First-principles data

Task: estimate the r2SCAN+rVV10//rev-vdW-DF2 result for C₂H₂(a) → 2 CH(a) over Rh(211) (remark: not checked against measurements; the slab's lower magnetic state isn't used).
Answer: reaction energy (each species adsorbed separately) -0.42 eV